Task: estimate the PBEsol result for NiAgCu2 [I-4m2, tetragonal].
Answer: computed electronic band gap 0.00 eV

Q: What does PBE give for Ge2Si [Cmcm, orthorhombic]?
A: The a is 3.993 angstrom, the unit cell dimension b is 20.70 angstrom, the lattice parameter c is 6.574 angstrom, the D_calc is 4.237 g/cm^3, the average nearest-neighbor distance is 2.414 angstrom and the minimum interatomic distance excluding H atoms is 2.384 angstrom.

Task: estimate the PBE result for a (100)-oriented ZrSiO4 surface [I-4m2, tetragonal] (3.8 Å film).
Answer: surface energy per unit area 0.59 J/m^2

As measured, Cu3Al2 (δ) has a density of 6.25 g/cm³.
Q: What does PBEsol give for Cu3Al2 [C2/m, monoclinic]?
A: The a is 8.127 angstrom, the unit cell dimension b is 3.630 angstrom, the lattice parameter c is 5.814 angstrom, the D_calc is 6.506 g/cm^3, the average nearest-neighbor distance is 2.530 angstrom and the angle β between the conventional lattice vectors a and c is 133.3 degrees.

Q: What does PBE+D3(BJ) give for Mo3SSe3Te2 [Cm]?
A: The directionally averaged hole effective mass (harmonic mean) is 1.156 m_0.

Task: estimate the HSE06 result for a (110)-oriented CaH2 surface [Fm-3m, cubic] (17.1 Å film).
Answer: computed electronic band gap 1.44 eV

Q: What does PBE give for a (11-20)-oriented MgCdSSe surface [P3m1, trigonal] (6.3 Å film)?
A: The average nearest-neighbor distance is 2.487 angstrom, the z_max − z_min of the slab's atomic positions is 4.756 angstrom and the smallest interatomic separation is 2.390 angstrom.

Q: What does PBE give for a (11-20)-oriented TaNb2P3 surface [P-6m2, hexagonal] (5.0 Å film)?
A: The computed electronic band gap is 0.00 eV.

Task: estimate the r2SCAN+D4 result for Bi2Te3-type In2Te3 [R-3m].
Answer: DOS within ~0.2 eV of EF 0.227 states/eV per atom

Task: estimate the PBEsol result for the (11-20) surface of Pb2CGe [R3m] (8.2 Å film) (remark: doubtful: the cells may differ in a second way, such as a distortion that only some of them made, so their differences needn't come from the stated change).
Answer: DOS within ~0.2 eV of EF 0.398 states/eV per atom

Q: What does PBEsol give for Sn at a substitutional site in BC8 C (1 in 32)?
A: The a is 4.588 angstrom, the average bond length at the dopant site (4 nearest neighbors) is 1.961 angstrom and the relative variation of the volume per atom is 9.422 %.

Q: What does SCAN give for a two-dimensional crystal of Sn2Ge2Se3S5 (remark: doubtful)?
A: The VBM depth below vacuum is 6.46 eV.